DFT-PBEsol gives CoCuAl₂ (P4/mmm, no. 123) a net magnetic moment μ of 0.1 μ_B/atom.

DFT-PBE gives the CoNiCu(1 1 0) surface (I4mm, no. 107) (3.5 Å thick film) a net magnetic moment μ of 0.8 μ_B/atom.